Computed values

K2MoBr6 (space group R-3) was studied in r2SCAN+rVV10, where its mean atomic volume equals 30.2 Å^3/atom.
ZnAlBS4 (space group I-4) was studied in LDA (remark: without LO-TO splitting), where its highest optical phonon frequency at Γ equals 674 cm⁻¹.
Within GGA-PBEsol, Ta₂RhSi₂ (space group #127) (remark: without LO-TO splitting) is found to have a highest optical phonon frequency at Γ of 484 cm⁻¹.
Pb₃Zn₂S₄Te (space group #160) was studied in PET-MAD-S 1.6 (machine-learned potential), where its mean atomic volume equals 30.0 Å^3/atom.
HfRhPtZn (space group #119) was studied in GGA-PBEsol, where its mean atomic volume equals 15.3 Å^3/atom.
In3AlSbN3 (space group Pmm2) was studied in HSE12+SOC, where its mean atomic volume equals 17.7 Å^3/atom.
Within PET-OMAD-S (machine-learned potential), AuInS2 (space group R-3m) is found to have an E_f of -0.38 eV/atom.
CsKAuP (space group #11) (at a pressure of 2 GPa) was studied in HSE, where its calculated direct band gap equals 1.378 eV.
Cu2HgGeS2Te2 (space group C2) was studied in GGA-PBEsol, where its crystallographic density D_x equals 6.382 g/cm³, its nearest-neighbor distance averaged over all atoms equals 2.379 Å, its a equals 12.44 Å, its b-axis lattice constant equals 5.782 Å, its c equals 5.805 Å and its β (conventional cell) equals 116.2 degrees.
When As2S3 (phase not stated) is measured, the smallest direct gap is 2.8 eV (single crystal, absorption). diarsenic trisulfide (As₂S₃) (space group #62) was studied in evGW@r2SCAN, where its calculated direct band gap equals 1.991 eV.
ScRhCoCd (space group #44) was studied in GGA-PBEsol, where its density of electronic states g(E) within roughly 0.4 eV on either side of the Fermi level equals 1.099 states/eV per atom, its highest Γ-point phonon frequency of the simulation cell equals 227.1 cm⁻¹ and its largest on-site spin moment equals 0.359 Bohr magnetons.
GaAl2BP4 (space group R3m) (+1.2% biaxial strain in the (0001) plane) was studied in GFN1-xTB (tight binding), where its E(ε) − E(0) equals 2.931 meV atom⁻¹ and its avg. in-plane stress (+ = tension) equals 1.979 GPa.